Simulation summary

Compound; Space group; Case; Theory; Remark; net spin moment [μB per atom]
manganese hexafluorotitanate (MnTiF6); Fm-3m; (111) in-plane biaxial strain of -1.5%; optB88-vdW; -; 0.6
KCoF3; P4/mmm; +0.75% uniaxial strain along [001]; LDA; -; 0.0
Mo2VTe6 (molybdenum vanadium telluride); C2/m; -; rev-vdW-DF2; -; 0.2
Rb2MoBr5I; I4mm; -; mBEEF; -; 0.2
ZrMoSe2Te2; P2/m; -; rVV10; -; 0.1
MnWP2 (manganese tungsten phosphide); P63/mmc; -; HSE03; -; 0.7
Co7Ag; Fm-3m; -; HSE06; -; 1.8
V-Pd-Ag-Au compound V4Pd4AgAu3; C2; (001) in-plane biaxial strain of +0.5%; PBEsol; doubtful; 0.0
Ir-Mn-Ag compound IrMn3Ag2; Pm; -; GAM; -; 0.6
CaCo2Ge2 (calcium cobalt germanide); I4/mmm; same cell size and shape as CaCo2Sn2; HISS; -; 0.9
Fe-Rh-Pt compound FeRhPt4; Amm2; same cell size and shape as FeRhNi4; PBEsol; -; 0.6
Nb-W-Fe compound Nb3WFe2; P4/mmm; alternating spin-up and spin-down (110) planes; SCAN; -; 0.0